DFT results

bare W(110) vs. amorphous Si3N4, NH2 and NH densities 4.3 and 4.3 nm⁻², initial uptake of HfCl4 after the inhibitor HCOOH (100 Pa; a layer with a one-molecule gap in each cell wherever it stays), precursor pressure of 10 Pa by transition-state theory on r²SCAN+rVV10 (no better than guessing on published processes) (remark: this method missed its lab check on sticking probabilities; first steps on ideal surfaces, not a film's selectivity; one patch of a glass that a learned potential made; the slab has a lower form; this approach missed its lab check on selectivity; uptake on Si3N4 is rough; uptake on W(110) is rough) → decadic logarithm of the uptake rate ratio r(W(110))/r(Si3N4) at 150 °C 0.0